A neutral vacant Cu site (Va(Cu)) (site 3 of 4) in trigonal SnIn3Cu8 in P3m1 (36-atom supercell, referenced to the pure elements) was studied in HSE06 (remark: doubtful: it includes the strain energy of another functional's geometry), where its energy of formation equals 0.71 eV. A neutral vacant Al site (Va(Al)) (next to 6 Al and 6 Ti) in tetragonal Al5Ti4 in I4/mmm (Al-rich limit, 27-atom supercell) was studied in r²SCAN+rVV10, where its energy of formation equals 2.27 eV. A neutral Ta vacancy (site 1 of 3) in Ta7Nb9 in Pm-3m (32-atom cell, Nb-rich) was studied in PET-OMAD-S (machine-learned potential), where its energy of formation equals 2.52 eV. A neutral Nb antisite on the Ta site (Nb(Ta)) in orthorhombic ordered LiTa0.5Nb0.5O3 in Pmm2 (40-atom supercell, referenced to the pure elements) was studied in PBEsol, where its energy of formation equals 0.65 eV. A neutral Mo antisite on the Pt site (Mo(Pt)) (next to 4 Mg and 8 Pt) in tetragonal Pt6MoMg in P4/mmm (32-atom supercell, referenced to the pure elements) was studied in PET-OMAD-S (machine-learned potential), where its energy of formation equals 1.23 eV. Within PET-OMat-S (machine-learned potential), a neutral vacant Co site (Va(Co)) in hexagonal Co3Ir3MoW in P-6m2 (24-atom supercell, referenced to the pure elements) is found to have an energy of formation of 2.01 eV. A neutral vacant Zn site (Va(Zn)) (11-fold site) in hexagonal Zn6Au4Sr in P-6m2 (33-atom supercell, referenced to the pure elements) was studied in r²SCAN+D3(BJ)-ATM, where its energy of formation equals 0.85 eV. A neutral vacant Se site (Va(Se)) (next to 1 Hf and 2 Zr) in monoclinic ordered Hf0.75Zr0.25SSe in P2/m (24-atom supercell, referenced to the pure elements) was studied in HSE06+D3(BJ) (remark: doubtful: it includes the strain energy of another functional's geometry), where its energy of formation equals 4.21 eV. The neutral Sn self-interstitial (Sn(i)) in monoclinic SnHf2Se5Te in Cm (27-atom supercell, referenced to the pure elements) was studied in LDA (remark: doubtful: it includes the strain energy of another functional's geometry), where its energy of formation equals -0.64 eV. The neutral Nb self-interstitial (Nb(i)) in tetragonal NbTiBa2O6 in P4/mmm (30-atom supercell, referenced to the pure elements) was studied in optB88-vdW (remark: doubtful: it includes the strain energy of another functional's geometry), where its energy of formation equals 8.15 eV. Within PBEsol, a neutral vacant C site (Va(C)) in orthorhombic PtSc3C in Imma (30-atom supercell, referenced to the pure elements) is found to have an energy of formation of 0.97 eV. A neutral vacant Ir site (Va(Ir)) (next to 12 Ir) in cubic Ir7W in Fm-3m (Ir-rich limit, 32-atom supercell) was studied in r2SCAN (remark: doubtful), where its energy of formation equals 1.85 eV. The neutral O self-interstitial (O(i)) in monoclinic Al2Ca6O in C2/m (36-atom supercell, referenced to the pure elements) was studied in LDA (remark: doubtful: it includes the strain energy of another functional's geometry), where its energy of formation equals -6.58 eV. A neutral Ge vacancy in NbGe2 in P6422 (27-atom cell, Ge-rich) was studied in r2SCAN, where its energy of formation equals 1.55 eV. A neutral vacant Sb site (Va(Sb)) (next to 10 Ti) in monoclinic VTi10Sb5 in C2 (32-atom supercell, referenced to the pure elements) was studied in r²SCAN+SOC (remark: doubtful: it includes the strain energy of another functional's geometry), where its energy of formation equals 3.98 eV. A neutral Si antisite on the Ti site (Si(Ti)) (site 3 of 3) in trigonal ordered Hf0.5Ti1.5SiC3 in P3m1 (48-atom supercell, referenced to the pure elements) was studied in WC (remark: doubtful: it includes the strain energy of another functional's geometry), where its energy of formation equals 0.51 eV.